{"formula": "AlF3(01-12) on top of Ni(100)", "xc": "r2SCAN+rVV10", "remark": "an idealized interface; this method failed its lab check", "inverse interface capacitance with frozen ions [m²/F]": -1.2, "added equivalent oxide thickness with frozen ions [Å]": -0.4}